crystal; space group; case; theory; τ_shear [GPa]
tetragonal rutile O2V; -; [001]–[100] shear strain: +4.5%; PBEsol+U; 5.647
Co4PdPt3; Cm; +1.5% shear strain between [100] and [010]; EAM (force field); 1.091
Ta2MoO8; Cmm2; +4.5% shear strain between [010] and [001]; PET-OMat-S (machine-learned potential); 2.398